According to r2SCAN meta-GGA, cubic Zn4Zr [No. 225] has an interband part of Im ε(ω) at a photon energy of 3 eV of 17 and an interband part of Im ε(ω) at a photon energy of 5 eV of 9.8. At the r2SCAN meta-GGA level, tetragonal AuNiLaSi2 [No. 119] shows a bulk modulus B of 125 GPa.